Calculations on triclinic AgCuZnSnSe4 (P1) with PET-OMat-S (machine-learned potential) yield an average volume per atom of 25.5 Å³ per atom.
With rev-vdW-DF2, we obtain for rhombohedral MoSnS2Se2 (R3m) (at 3 GPa) an average volume per atom of 20.1 Å³ per atom.
With GFN1-xTB (tight binding), we obtain for monoclinic Ti3SnO8 (P2) (+0.75% uniaxial strain along [100]) an average volume per atom of 9.1 Å³ per atom.
Calculations on V2Au3 (I4/mmm) with r2SCAN-L yield an average volume per atom of 16.0 Å³ per atom.